HSE06 hybrid DFT gives a (110) slab of Rh5NbMg4 [P4/mmm] (8.8 Å thick) a calculated VBM–CBM gap of 0.00 eV.

HSE06 hybrid DFT predicts that the (0001) surface of Co3PtNi3 [P63/m] (6.1 Å film) (remark: doubtful: it includes the strain energy of another functional's geometry) has a surface energy of 1.39 J m⁻².

MN15-L gives a neutral La vacancy in LaAl2Si2 [I4/mmm] (45-atom cell) an electronic DOS in a window of about ±0.4 eV centered on the Fermi energy of 0.388 states/eV per atom.

r2SCAN+SOC predicts that a neutral Pt monovacancy (V_Pt) (13-fold site) in Pt4SrB [P6/mmm] (36-atom simulation cell) has an electronic DOS in a window of about ±0.4 eV centered on the Fermi energy of 0.460 states/eV per atom.

PET-OMat-S (machine-learned potential) predicts that CrWNb2C2 [P4mm] has an elastic stiffness c44 of 124.0 GPa, a VRH Poisson's ratio of 0.265, a longitudinal wave velocity of the polycrystalline aggregate of 6.774 km/s, an aggregate shear-wave velocity VS of 3.833 km/s and an elastic-constant Debye temperature TD of 547.0 K.

r2SCAN meta-GGA predicts that Cd at the Sn position (Cd_Sn) (7-fold site) in Sn7Co3 [Im-3m] (1 of 28 replaced) has an electronic DOS in a window of about ±0.4 eV centered on the Fermi energy of 0.400 states/eV per atom.

GGA-PBEsol gives Ru4TiGe3 [Pmmm] a mean atomic volume of 13.6 Å³/atom.

BEEF-vdW predicts that a neutral Hf monovacancy (V_Hf) in Mn2NbHf [Fm-3m] (32-atom simulation cell) has an electronic DOS in a window of about ±0.4 eV centered on the Fermi energy of 0.915 states/eV per atom, a spin polarization P close to the Fermi level of -40.05 %, a total spin magnetic moment of the cell of 8.578 Bohr magnetons and a largest local magnetic moment (spin contribution) of 0.937 Bohr magnetons.

GGA-PBEsol gives a (10-10) slab of Ti5Si [R32] (5.7 Å thick) a surface energy of 2.24 J m⁻².

r2SCAN meta-GGA predicts that a (0001) slab of Ag6Au8Pt [R-3] (11.6 Å thick) has a work function φ of 4.92 eV.

r2SCAN+SOC gives neutral interstitial Sb (Sb_i) in Ag4Sr2SbAs3 [P-4m2] (30-atom simulation cell) an electronic DOS in a window of about ±0.4 eV centered on the Fermi energy of 0.222 states/eV per atom.

r2SCAN+rVV10 gives a neutral P monovacancy (V_P) in InSrP [P3m1] (27 atoms per supercell, pure elements as reference) (remark: doubtful) a formation enthalpy of 2.83 eV.

GGA-PBEsol gives W6Nb3Mo3Pt4 [Fmm2] an average distance d_avg from Nb to the 12 nearest atoms of 2.814 angstrom.

GGA-PBEsol predicts that the (010) surface of Rh3CuZn2 [Cmmm] (12.6 Å film) has a work function φ of 5.05 eV.

GGA-PBEsol gives a (100) slab of ordered Mg0.4Cd0.6Te [Imm2] (9.2 Å thick) an electron affinity of 3.68 eV.

r2SCAN meta-GGA predicts that AuCuRu4Sc6 [I4/mmm] has an electronic DOS in a window of about ±0.4 eV centered on the Fermi energy of 0.463 states/eV per atom and a Sc3Ru2Au–Sc3Ru2Cu mixing energy (P4/mmm endmembers as reference) of -3.471 meV/atom.

WC gives a (10-10) slab of RuTa2N3 [P-62m] (8.9 Å thick) (remark: doubtful: it includes the strain energy of another functional's geometry) a surface energy of 3.33 J m⁻².

r2SCAN+D3(BJ) gives Pd substituting for Sb in rhombohedral Sb2Te3 [R-3m] (1 in 14) an energy of substitution of 0.28 eV.

GGA-PBEsol predicts that a neutral Cd monovacancy (V_Cd) (site 6 of 6) in Cd6SSeTe4 [P3m1] (36-atom simulation cell) (remark: doubtful: the moment doesn't fit the electron count, so bands are partly filled on this k-mesh) has a total spin magnetic moment of the cell of 0.860 Bohr magnetons and a largest local magnetic moment (spin contribution) of 0.099 Bohr magnetons.

r2SCAN+D3(BJ) gives GaAl3TeSeS2 [Cm] (remark: doubtful: two programs disagree under rev-vdW-DF2) a calculated VBM–CBM gap of 1.38 eV.

r2SCAN+SOC predicts that GaZn2Au [P4/mmm] has an electronic DOS in a window of about ±0.2 eV centered on the Fermi energy of 0.245 states/eV per atom and an average electron speed at the Fermi level of 10.40 10⁵ m/s.

HSE06 hybrid DFT predicts that a neutral Al monovacancy (V_Al) (next to 5 Al, 8 Fe and 1 Ta) in Al3Fe4Ta [P4/mmm] (32-atom simulation cell) has an electronic DOS in a window of about ±0.4 eV centered on the Fermi energy of 0.374 states/eV per atom, a spin polarization P close to the Fermi level of -15.14 % and a largest local magnetic moment (spin contribution) of 3.004 Bohr magnetons.

r2SCAN meta-GGA gives Bi substituting for S (next to 3 Mo) in WMo3S4Te4 [P-6m2] (1 in 16) (remark: doubtful) a total spin magnetic moment of the cell of 0.217 Bohr magnetons and a largest local magnetic moment (spin contribution) of 0.045 Bohr magnetons.

GGA-PBEsol predicts that a (100) slab of ordered InAs0.2Sb0.8 [I-4] (10.2 Å thick) (remark: doubtful: the cells may differ in a second way, such as a distortion that only some of them made, so their differences needn't come from the stated change) has a calculated VBM–CBM gap of 0.84 eV.